Computed values

the gas-phase proton-transfer reaction BCl(NH₂)₂ + NH₃ → B(NH₂)₃ + HCl was studied in ωB97M-V//ωB97X-D3(BJ), where its 298 K reaction enthalpy equals 15.2 kJ/mol, its reaction Gibbs free energy (T = 100 °C, p = 1 bar) equals 11.1 kJ/mol, its reaction Gibbs free energy (T = 200 °C, p = 1 bar) equals 10.4 kJ/mol, its reaction Gibbs free energy (T = 300 °C, p = 1 bar) equals 9.6 kJ/mol and its reaction Gibbs free energy (T = 400 °C, p = 1 bar) equals 8.8 kJ/mol.

the exchange reaction TaH₃I₂(g) + BH₃(g) → TaH₄I(g) + BH₂I(g) was studied in ωB97M-V//ωB97X-D3(BJ) (remark: not checked against measurements), where its 298 K reaction enthalpy equals 111.2 kJ/mol, its reaction Gibbs free energy (T = 100 °C, p = 1 bar) equals 106.1 kJ/mol, its reaction Gibbs free energy (T = 200 °C, p = 1 bar) equals 104.1 kJ/mol, its reaction Gibbs free energy (T = 300 °C, p = 1 bar) equals 101.9 kJ/mol and its reaction Gibbs free energy (T = 400 °C, p = 1 bar) equals 99.6 kJ/mol.

Within r²SCAN-D4//ωB97X-D3(BJ), the gas-phase protolysis Sc(acac)3 + HCl → Sc(acac)2Cl + Hacac (Hacac: acetylacetone (enol), acac: acetylacetonate) (remark: the same calculation in ωB97M-V missed its lab check on transition metals' reaction enthalpies) is found to have a 298 K reaction enthalpy of 23.3 kJ/mol.

Within PW6B95-D3(BJ)//ωB97X-D3(BJ), the gas-phase protolysis Ta((CH3)3CN)(N(CH3)2)3 + HCOOH → Ta((CH3)3CN)(N(CH3)2)2(HCOO) + HN(CH3)2 (remark: the same calculation in ωB97M-V missed its lab check on transition metals' reaction enthalpies) is found to have a 298 K reaction enthalpy of -82.5 kJ/mol.

the formation of Ni(SiH₂Cl)Cl₃ from NiCl₂ and SiH₂Cl₂ by gas-phase oxidative addition was studied in ωB97M-V//ωB97X-D3(BJ) (remark: this method missed its lab check on transition metals' reaction enthalpies; a species has a lower, rearranged form; an atom bridges the metal and another atom in the product; a species is a high-lying quintet, not what would really form), where its 298 K reaction enthalpy equals 344.7 kJ/mol, its reaction Gibbs free energy (T = 100 °C, p = 1 bar) equals 390.4 kJ/mol, its reaction Gibbs free energy (T = 200 °C, p = 1 bar) equals 403.4 kJ/mol, its reaction Gibbs free energy (T = 300 °C, p = 1 bar) equals 416.3 kJ/mol and its reaction Gibbs free energy (T = 400 °C, p = 1 bar) equals 429.2 kJ/mol.

Within r²SCAN-D4//ωB97X-D3(BJ), the gas-phase reaction Si(OCH3)3(CH2CH2CH3) + cyclo[NHSiH2NHSiH2] → Si(OCH3)2(CH2CH2CH3)(NHSiH2NHSiH2OCH3) (second reactant: a molecular model of a silazane ring of two Si; surface modeled: silicon nitride) (remark: not checked against measurements; a structure keeps a stray imaginary mode) is found to have a 298 K reaction enthalpy of -115.9 kJ/mol.

Within ωB97M-V//ωB97X-D3(BJ), the gas-phase oxidative addition CuI + N2H4 → Cu(NH2)2I (remark: this method missed its lab check on transition metals' reaction enthalpies; spin-contaminated; the path may end in a higher isomer of the product) is found to have a 298 K reaction enthalpy of -7.4 kJ/mol, a reaction Gibbs free energy (T = 100 °C, p = 1 bar) of 41.2 kJ/mol, a reaction Gibbs free energy (T = 200 °C, p = 1 bar) of 54.0 kJ/mol, a reaction Gibbs free energy (T = 300 °C, p = 1 bar) of 66.4 kJ/mol and a reaction Gibbs free energy (T = 400 °C, p = 1 bar) of 78.4 kJ/mol.

the gas-phase protolysis PtClI(CO)2 + HI → PtI2(CO)2 + HCl was studied in r²SCAN-D4//ωB97X-D3(BJ) (remark: the same calculation in ωB97M-V missed its lab check on transition metals' reaction enthalpies), where its 298 K reaction enthalpy equals -35.7 kJ/mol.